Simulation summary

formula  space group  system  theory  remark  result
aluminum nitride (AlN)  P6_3mc  germanium on the aluminum sublattice at a threading mixed dislocation with b = 1/3⟨11-23⟩, slip vector 1/3⟨11-23⟩, slip plane (1-100), line sense [0001], minimum-energy core found, single defect in a cell 10.0 Å long along the line  HSE06 on r2SCAN geometries  not checked against measurements  equilibrium charge state q at the dislocation core for E_F = E_VBM + E_g/2 1 e; equilibrium charge state q in the bulk for E_F = E_VBM + E_g/2 1 e; (+1/-1) transition level above the bulk valence band maximum for the defect at the dislocation core 3.00 eV; (+1/-1) transition level above the bulk valence band maximum for the defect in bulk material 4.76 eV
excess Mn atom dissolved in fluorosilicate glass (SiOF) at 7% F  -  midgap Fermi level  DD-PBE0 on r2SCAN geometries  not checked against measurements; the glass is a bond-switching model; no lower charge was tried  equilibrium charge state 2 e
boron arsenide (BAs)  F-43m  As-site Ge at the 90° B-core Shockley partial, Burgers vector 1/6⟨112⟩, line along ⟨110⟩, glide plane (111), core structure: glide set, with the double-period reconstruction, one defect per 13.5 Å of line  HSE06 on r2SCAN geometries  not checked against measurements  equilibrium charge state q at the dislocation core for E_F = E_VBM + E_g/2 -1 e; equilibrium charge state q in the bulk for E_F = E_VBM + E_g/2 -1 e
an extra Mo atom in amorphous sp²-bonded BN  -  Fermi level at mid-gap  DD-PBE0 on r2SCAN geometries  not checked against measurements; the glass is a bond-switching model  equilibrium charge state 1 e
Si  Fd-3m  Tl on Si's site at the perfect screw dislocation, Burgers vector 1/2⟨110⟩, line along ⟨110⟩, core structure: glide set, reconstructed with a double period, one defect per 15.4 Å of line  HSE06 on r2SCAN geometries  not checked against measurements  equilibrium charge state q at the dislocation core for E_F = E_VBM + E_g/2 -1 e; equilibrium charge state q in the bulk for E_F = E_VBM + E_g/2 -1 e; (0/-1) transition level above the bulk valence band maximum for the defect at the dislocation core 0.53 eV; (0/-1) transition level above the bulk valence band maximum for the defect in bulk material 0.20 eV
germanium (Ge)  Fd-3m  He interstitial at the 90° Shockley partial dislocation, Burgers vector 1/6⟨112⟩, line along ⟨110⟩, glide plane (111), core structure: glide set, with the single-period reconstruction, one defect per 16.1 Å of line  HSE06 on r2SCAN geometries  not checked against measurements; an electronic state is unsure  equilibrium charge state q at the dislocation core for E_F = E_VBM + E_g/2 0.00 e; equilibrium charge state q in the bulk for E_F = E_VBM + E_g/2 0.00 e
Ti atom dissolved interstitially in amorphous HfO2  -  midgap Fermi level  PBEsol on r2SCAN geometries  not checked against measurements; a learned potential made the glass; this method may prefer other sites  equilibrium charge state 4 e
an extra La atom in amorphous La2Si2O7  -  Fermi level at mid-gap  DD-PBE0 on r2SCAN geometries  not checked against measurements; a learned potential made the glass  equilibrium charge state 3 e
Mo atom dissolved interstitially in amorphous GeS2  -  midgap Fermi level  PBEsol on r2SCAN geometries  not checked against measurements; a learned potential made the glass; no lower charge was tried; the guest binds to a flaw of the glass in some cells  equilibrium charge state 0.00 e
Mg atom dissolved interstitially in amorphous CaMgSi2O6  -  midgap Fermi level  PBEsol on r2SCAN geometries  not checked against measurements; a learned potential made the glass  equilibrium charge state 2 e
gallium(III) phosphide (GaP)  F-43m  substitutional Mg on the Ga site at the Ga core of a Lomer dislocation, Burgers vector 1/2⟨110⟩, line along ⟨110⟩, glide plane (001), core structure: 5/7 ring, one defect per 15.4 Å of line  HSE06 on r2SCAN geometries  not checked against measurements; the crystal between the cell's cores is strongly sheared  equilibrium charge state q at the dislocation core for E_F = E_VBM + E_g/2 -1 e; equilibrium charge state q in the bulk for E_F = E_VBM + E_g/2 -1 e
single Ni impurity in OSG (SiCOH) with a CH3/Si ratio of 1  -  midgap Fermi level  PBEsol on r2SCAN geometries  not checked against measurements; the glass is a bond-switching model; a higher charge may be more stable  equilibrium charge state 0.00 e
Ge atom dissolved interstitially in amorphous Si2N2O  -  midgap Fermi level  r²SCAN  not checked against measurements; a learned potential made the glass; no lower charge was tried; the guest binds to a flaw of the glass in some cells  equilibrium charge state 0.00 e
excess Sc atom dissolved in fluorosilicate glass (SiOF) at 7% F  -  midgap Fermi level  r²SCAN  not checked against measurements; the glass is a bond-switching model  equilibrium charge state 1 e
Zn atom dissolved interstitially in amorphous Si2N2O  -  midgap Fermi level  PBEsol on r2SCAN geometries  not checked against measurements; a learned potential made the glass; no lower charge was tried; the guest binds to a flaw of the glass in some cells  equilibrium charge state 0.00 e
one excess Fe atom in methyl-terminated silicate glass (SiCOH) having 2 methyl groups per 3 Si atoms  -  midgap Fermi level  HSE06 on r2SCAN geometries  not checked against measurements; the glass is a bond-switching model; a higher charge may be more stable  equilibrium charge state 1 e